Computed values

With optB88-vdW//rev-vdW-DF2, we obtain for atomic H adsorbed on Si-terminated IrSi(011) (axes b < a < c) precovered with 5.7 F per nm² (1.57 nm² cell) (remark: the same calculation in rev-vdW-DF2 missed its lab check on clean surfaces; the surface itself rearranges; an adsorbed state may be short-lived; the layer has a lower arrangement that the search missed) a formation energy relative to H2(g) of -0.61 eV and a coverage-induced change in adsorption energy from the clean surface (positive if weaker) of -0.32 eV.
Calculations on CHCHNH2 adsorbed on Ni/Si-terminated NiSi(010) (axes b < a < c) with r²SCAN+rVV10//rev-vdW-DF2 (remark: the same calculation in rev-vdW-DF2 missed its lab check) yield a ΔE_form with CH4, NH3 and H2 gases as the energy reference of 1.44 eV.
Calculations on interstitial O in the Si2N2O/Si(001) interface region (0.6 Å into the Si from interface 2, bonded to 2 Si at charge 0, bonded to 2 Si at charge -2, Fermi level at the VBM of Si, against O2 molecules) with HISS (remark: one site in one model; its rebonding leaves an atom further out short of a bond; the defect moves or rebonds away from this site; not checked against measurements) yield a ΔE_f, charge state -2 of 0.59 eV.
With hybrid DFT (HSE06), we obtain for hydrogen at an interstitial site near the interface of nitrided SiO2 with the polar basal faces of 4H-SiC (0.2 Å into the amorphous SiO2 from interface 2, the C face, (000-1), of 4H-SiC against nitrided SiO2, bonded to 1 N at charge +1, bonded to 1 C at charge -1, Fermi level at the VBM of 4H-SiC, against H2 molecules) (remark: one site in one model; includes a wider rearrangement of the stack; its rebonding leaves an atom further out short of a bond; not checked against measurements) a ΔE_f, charge state 0 of 0.15 eV and a ΔE_f, charge state -1 of 1.64 eV.
Calculations on atomic H on RuSi(110) (CsCl structure, Ru/Si termination) precovered with 8.2 Cl nm⁻² (0.97 nm² cell) with rev-vdW-DF2 (remark: this method missed its lab check on clean surfaces; the surface itself rearranges; the layer rearranges into a lower form than its reference; the search may have missed a lower arrangement of the layer) yield a formation energy relative to H2(g) of 0.09 eV and a coverage-induced change in adsorption energy from the clean surface (positive if weaker) of 0.31 eV.
Calculations on CH3NC(CH2)N(ads) on NiAl(100) with Al termination with optB88-vdW//rev-vdW-DF2 (remark: the same calculation in rev-vdW-DF2 missed its lab check) yield a ΔE_form with CH4, NH3 and H2 gases as the energy reference of 0.67 eV.
Calculations on the CF adsorbate on Ir(100) with r²SCAN+rVV10//rev-vdW-DF2 (remark: the same calculation in rev-vdW-DF2 missed its lab check) yield a ΔE_form with CH4, HF and H2 gases as the energy reference of 0.91 eV.
Calculations on interstitial hydrogen close to the interface of a-Al2O3 on 1L MoS2 (5.7 Å into the amorphous Al2O3 from interface 2, bonded to 1 O at charge +1, bonded to 2 Al at charge -1, Fermi level at the VBM of monolayer MoS2, against H2 molecules) with r²SCAN+rVV10 (remark: one site in one model; not checked against measurements) yield a ΔE_f, charge state 0 of 2.10 eV and a ΔE_f, charge state -1 of 2.24 eV.
Calculations on an adsorbed N atom on the Si-terminated tetragonal WSi2(112) surface precovered with 14.5 Si atoms/nm² (1.24 nm² cell) with RPBE//rev-vdW-DF2 (remark: the same calculation in rev-vdW-DF2 missed its lab check on clean surfaces; the search may have missed a lower arrangement of the layer) yield an E_f (vs. NH3(g), H2(g)) of -0.48 eV and a coverage-induced change in adsorption energy from the clean surface (positive if weaker) of -0.74 eV.
Calculations on a Si vacancy near the interface of SiO2 on Si0.75Ge0.25(110) strained to Si (8.7 Å into the Si0.75Ge0.25 from interface 1, at a site bonded to 3 Ge + 1 Si, Fermi level at the VBM of Si0.75Ge0.25, against Si) with hybrid DFT (HSE06) (remark: one site in one model; not converged with the cell's size; not checked against measurements) yield a ΔE_f, charge state +1 of 3.49 eV.
With RPBE//rev-vdW-DF2, we obtain for the CF3C(O)O adsorbate on Rh(100) (remark: the same calculation in rev-vdW-DF2 missed its lab check) a formation energy w.r.t. H2O(g) + CH4(g) + HF(g) + H2(g) of 5.00 eV.
With optB88-vdW//rev-vdW-DF2, we obtain for atomic H adsorbed on Si-terminated TaSi2(10-12) precovered with 11.8 Si per nm² (1.53 nm² cell) (remark: the same calculation in rev-vdW-DF2 missed its lab check on clean surfaces) a formation energy relative to H2(g) of -0.60 eV and a coverage-induced change in adsorption energy from the clean surface (positive if weaker) of -0.27 eV.
With optB88-vdW//rev-vdW-DF2, we obtain for SiIN(CH3)2(ads) on Mo5Si3(110) with Si termination (remark: the same calculation in rev-vdW-DF2 missed its lab check) a formation energy referenced to gas-phase CH4, NH3, SiH4, HI and H2 of -0.72 eV.
With RPBE//rev-vdW-DF2, we obtain for SiH3SiH2* on Mo(110) with C5H5 preadsorbed at 2.3 nm⁻² (1.75 nm² cell) (remark: the same calculation in rev-vdW-DF2 missed its lab check on clean surfaces; an adsorbate has partly split; an adsorbed state may be short-lived) an E_f (vs. SiH4(g), H2(g)) of -2.09 eV.
Calculations on SiH2Cl adsorbed on Co/Si-terminated CoSi(100) precovered with 2.6 acac per nm² (1.56 nm² cell, acac: acetylacetonate) with r²SCAN+rVV10//rev-vdW-DF2 (remark: the same calculation in rev-vdW-DF2 missed its lab check on clean surfaces; the slab's lower magnetic state isn't used) yield a ΔE_form with SiH4, HCl and H2 gases as the energy reference of -1.74 eV.
Calculations on an O vacancy near the interface of Al2O3 on In0.5Ga0.5As(110) (5.5 Å into the amorphous Al2O3 from interface 2, the lower (110) face of In0.5Ga0.5As against Al2O3, at a site bonded to 3 Al, Fermi level at the VBM of In0.5Ga0.5As, against O2 molecules) with hybrid DFT (HSE06) (remark: one site in one model; not checked against measurements) yield a ΔE_f, charge state 0 of 6.39 eV.
With hybrid DFT (HSE06), we obtain for Ga on Si's site near the interface of amorphous SiO2 on amorphous InGaZnO4 (5.7 Å into the amorphous SiO2 from interface 2, at a site bonded to 4 O, Fermi level at the VBM of amorphous InGaZnO4, against α-Ga and Si) (remark: one site in one model; a hybrid's energy for a metal is a doubtful reference; not checked against measurements) a ΔE_f, charge state +1 of 4.64 eV, a ΔE_f, charge state 0 of 6.10 eV and a ΔE_f, charge state -1 of 7.02 eV.
Calculations on CH2CCHC(ads) on Ni2Al3(10-11) with Al termination with optB88-vdW//rev-vdW-DF2 (remark: the same calculation in rev-vdW-DF2 missed its lab check) yield an E_f (vs. CH4(g), H2(g)) of 4.09 eV.
With HSE06 (relaxed in HSE06), we obtain for N on O's site in amorphous In-Ga-Zn oxide (In:Ga:Zn = 4:1:1) (at an O site originally bonded to In at 2.04 Å, In at 2.09 Å, In at 2.12 Å, Fermi level at the conduction band minimum, against ½N2 and ½O2) (remark: a learned potential made the glass; not checked against measurements, and a related check on crystals missed; one site in one model) a ΔE_f (charge +1) of 4.86 eV.
With hybrid DFT (HSE06), we obtain for an O vacancy near the interface of HfO2/SiO2 on Si(001) (4.6 Å into the amorphous HfO2 from interface 3, the second interface of SiO2 with HfO2, at a site bonded to 3 Hf, Fermi level at the VBM of Si, against O2 molecules) (remark: one site in one model; includes a wider rearrangement of the stack; not converged with the cell's size; a lower structure may be missing; not checked against measurements) a ΔE_f, charge state +2 of 4.87 eV.
Calculations on adsorbed CH3N(CH3)CH2CH on Co/Si-terminated CoSi2(110) with optB88-vdW//rev-vdW-DF2 (remark: the same calculation in rev-vdW-DF2 missed its lab check) yield a ΔE_form with CH4, NH3 and H2 gases as the energy reference of 2.57 eV.
With hybrid DFT (HSE06), we obtain for interstitial H near the interface of GeO2 on Ge(111) (1.5 Å into the amorphous GeO2 from interface 1, bonded to 1 O at charge +1, bonded to 1 O at charge -1, Fermi level at the VBM of Ge, against H2 molecules) (remark: one site in one model; not checked against measurements) a ΔE_f, charge state +1 of -0.25 eV.
With rev-vdW-DF2, we obtain for CH3CH(CH3)O adsorbed on Si/Ti-terminated C54-TiSi2(131) (axes a < b < c) (remark: this method missed its lab check) a ΔE_form with CH4, H2O and H2 gases as the energy reference of 0.16 eV.
Calculations on cyclo[CCHCHCHCH] adsorbed on Al/Cu-terminated θ-CuAl2(101) with optB88-vdW//rev-vdW-DF2 (remark: the same calculation in rev-vdW-DF2 missed its lab check) yield an E_f (vs. CH4(g), H2(g)) of 5.65 eV.